Simulation summary

With HSE, we obtain for Cl18K2RbV3 [Imm2] (remark: doubtful: it includes the strain energy of another functional's geometry) an enthalpy of mixing ΔH_mix from the F-43m end members KVCl6 and RbVCl6 of 0.016 meV atom⁻¹.
Calculations on Rb2KV3Cl18 [Imm2] with WC (remark: doubtful: it includes the strain energy of another functional's geometry) yield an enthalpy of mixing ΔH_mix from the F-43m end members KVCl6 and RbVCl6 of 0.020 meV atom⁻¹.